Simulation summary

crystal  space group  method  bulk modulus B [GPa]
Si2Sb3AsO14  P3  SevenNet-0 (machine-learned potential)  51
CdHg3Se4  P-43m  PET-OMAD-S+D3(BJ) (machine-learned potential)  56
LaTh2Ir3Cd3  Amm2  PET-OMat-S (machine-learned potential)  108
In3GaN4  P-43m  GFN1-xTB (tight binding)  81